First-principles data

As measured, PbI2 (CdI2 type, P-3m1) has a shear modulus of 6.59 GPa (298 K, Hill average from single-crystal constants, Brillouin scattering), a Poisson's ratio of 0.313 (298 K, Hill average from single-crystal constants, Brillouin scattering) and a longitudinal speed of sound of 1.975 km/s (298 K, Hill average from single-crystal constants, Brillouin scattering). When PbI2 (Pnma) is calculated with GGA-PBEsol, the hole mass (harmonic mean over directions) is 1.110 m_e, the shear modulus (Hill average) is 2.98 GPa, the Young's modulus (Hill average) is 8.10 GPa, the Poisson's ratio (Hill average) is 0.359 and the longitudinal speed of sound in a polycrystal is 1.519 km/s.

When IrKO2 (P-3m1) is calculated with r²SCAN, the hole mass (harmonic mean over directions) is 1.980 m_e, the shear modulus (Hill average) is 53.87 GPa, the Young's modulus (Hill average) is 141.1 GPa, the elastic constant C11 is 252.4 GPa and the elastic constant C12 is 98.00 GPa.

We ran r²SCAN on Ba3As2N (P-62m) (remark: doubtful) and found that its hole mass (harmonic mean over directions) is 2.108 m_e.

We ran GGA-PBEsol on ordered Hg0.25Zn0.75Se (I-42m) and found that its hole mass (harmonic mean over directions) is 0.135 m_e, its shear modulus (Hill average) is 24.14 GPa, its Young's modulus (Hill average) is 64.02 GPa, its elastic constant C11 is 80.86 GPa and its elastic constant C12 is 51.61 GPa.

We ran EV93 on SnAlAuSe4 (I-4) (remark: doubtful) and found that its hole mass (harmonic mean over directions) is 0.736 m_e.

We ran SOGGA11 on SrGeSb2O8 (C2/m) (remark: doubtful) and found that its hole mass (harmonic mean over directions) is 2.701 m_e.

We ran r²SCAN on PbSrInSbO6 (F-43m) (remark: doubtful) and found that its hole mass (harmonic mean over directions) is 1.263 m_e.

When TiHf2SiO8 (Cmm2) (-3% biaxial strain in (001), no Poisson relaxation) is calculated with GLLB-SC, the hole mass (harmonic mean over directions) is 2.251 m_e.

We ran MS1 on ordered Si0.5Ge0.5S2 (I-4) (-3% (100) biaxial strain) and found that its hole mass (harmonic mean over directions) is 1.162 m_e.

When TlHgN3O6 (R3) is calculated with r²SCAN, the hole mass (harmonic mean over directions) is 1.464 m_e.

We ran r²SCAN on AgRb3H4 (Imm2) (remark: doubtful) and found that its hole mass (harmonic mean over directions) is 1.258 m_e.

When C6H2B2Cl2Se4 (P-1) (-3% biaxial strain in (001), no Poisson relaxation) is calculated with rVV10 (remark: doubtful), the hole mass (harmonic mean over directions) is 1.927 m_e.